Computed values

[r²SCAN] Pr3Pt3Sb4 (space group I-43d, No. 220): imaginary part of the interband dielectric function at 0.5 eV = 95, imaginary part of the interband dielectric function at 0.75 eV = 23, imaginary part of the interband dielectric function at 1 eV = 14, imaginary part of the interband dielectric function at 1.25 eV = 9.9, imaginary part of the interband dielectric function at 1.5 eV = 7.1, imaginary part of the interband dielectric function at 2 eV = 10
[r²SCAN] BaBi2Mo4O16 (space group C2/c, No. 15): minimum Mo–O interatomic distance = 1.71 angstrom, minimum Bi–O interatomic distance = 2.27 angstrom, minimum Ba–O interatomic distance = 2.69 angstrom
[r²SCAN] Mg4PtAu2 (space group R-3m, No. 166): E_f = -0.66 eV atom⁻¹
[r²SCAN] CoAg3Zn4 (space group P4/mmm, No. 123): per-atom electron population of the occupied Co(3d) states = 8.0, band center ε_3d − E_F of occupied Co states = -2.15 eV, per-atom electron population of the occupied Ag(4d) states = 9.9, band center ε_4d − E_F of occupied Ag states = -5.40 eV, per-atom electron population of the occupied Zn(3d) states = 10, band center ε_3d − E_F of occupied Zn states = -7.69 eV
[r²SCAN] Pd2Al5 (space group C2/c): average Bader volume per Pd atom = 31.0 Å^3, average Bader volume per Al atom = 9.8 Å^3
[r²SCAN] Ti2MnIr2ZnAl2 (space group P-4m2): imaginary part of the interband dielectric function at 3 eV = 23, imaginary part of the interband dielectric function at 5 eV = 14
[r²SCAN] Ni5Cu (space group Amm2, No. 38): μ_0M_s = 0.62 T, Fermi-level spin polarization = -76 %
[r2SCAN+rVV10 shifted to the HSE06 gap] BiF5 (space group C2/c): direct absorption edge (α = 1 μm⁻¹) = 4.47 eV, computed absorption edge offset above E_g = 0.27 eV, direct absorption edge (α = 10 μm⁻¹) = 4.78 eV, direct contribution to the absorption coefficient at 589 nm = 0.00 per μm, η_max of an ideal 0.5 μm thick solar cell (direct transitions only) = 0.0 %